{"compound": "ordered inverse spinel Zn2SnO4", "space_group": "P4122", "system": "strontium-on-tin substitution (Sr_Sn)", "method": "DD-RSH-CAM", "remark": "this charge state isn't settled", "distance from the Sr atom to its nearest neighbour, O (charge +3) [Å]": 2.36, "displacement of the Sr atom from the lattice site (charge +3) [Å]": 1.58, "distance from the Sr atom to its nearest neighbour, O (charge +2) [Å]": 2.26, "displacement of the Sr atom from the lattice site (charge +2) [Å]": 2.09, "distance from the Sr atom to its nearest neighbour, O (charge 0) [Å]": 2.30, "displacement of the Sr atom from the lattice site (charge 0) [Å]": 0.26}